Simulation summary

| Formula | Symmetry | Case | Functional | Remark | Result |
|---|---|---|---|---|---|
| BaPd2Sb2 | P4/nmm | As substituting for Sb (4-fold site), 1 in 12 | r2SCAN | - | electronic density of states near the Fermi level (within about 0.4 eV) 0.499 states/eV per atom |
| Hf6NZr2 | No. 225 | (111) face, d_slab = 20.6 Å | vdW-DF3-opt2 | - | workfunction 4.6 eV |
| In3Sb2 | No. 164 | (10-10) face, d_slab = 17.0 Å | r2SCAN+SOC | - | workfunction 4.2 eV |
| Ag7Sn3 | No. 12 | - | PET-OMat-S (machine-learned potential) | - | bulk modulus B0 71 GPa |
| MgPb3S4 | No. 166 | - | PBEsol | doubtful: the gap is so narrow that the bands may be inverted | harmonic average of the effective mass of holes over crystal directions 0.178 m_e |
| Hf3O8Zr | No. 121 | - | DD-r2SCANH | - | calculated widest gap in the density of states around EF 6.868 eV; calculated energy gap between occupied and unoccupied states 6.868 eV |
| As2BaIn2 | No. 10 | Se atom occupying an As lattice site (site 2 of 4), sublattice concentration 1/16 | HSE06 | doubtful | energy of substitution 0.0 eV |
| cerium disulfide | No. 129 | P atom occupying a S lattice site (8-fold site), sublattice concentration 1/16 | MGGAC | doubtful: the cells may be in different spin or electronic states, so their differences needn't come from the stated change | net spin magnetic moment per cell 5.445 μB |